Calculated properties

We ran vdW-DF3-opt2 on the monoclinic HgNa2F4(001) surface [C2/m] (10.2 Å thick film) and found that its ionization energy is 6.74 eV.